Calculated properties

- triclinic Zr2CrO6 (P-1, No. 2): r2SCAN+U cell volume per atom 10.8 Å3/atom